Simulation summary

| Formula | Space group | Case | Method | Remark | Result |
|---|---|---|---|---|---|
| ZrSc₄Zn | P4/mmm | - | optB88-vdW | - | formation energy per atom -0.11 eV per atom |
| PbSrNa₂I₆ | R3 | - | PBEsol+D3 | - | c13 17.02 GPa; c33 23.83 GPa; c44 6.86 GPa; Hill-averaged Poisson ratio 0.391; longitudinal sound speed in the polycrystalline material 2.269 km/s; isotropic aggregate V_S 0.961 km/s |
| zircon-type VLuO₄ | - | - | HSE06+BSE | doubtful | binding energy of the first direct exciton 1.256 eV; lowest bright exciton energy 3.811 eV; 589 nm refractive index with excitonic contributions included 2.164 |
| Zn₄MgSe₅ | I4̄m2 | -4.5% equibiaxial strain in (001), other strain components zero | DFT (PBEsol) | - | strain energy per atom 42.83 meV/atom; avg. in-plane stress (+ = tension) -7.291 GPa |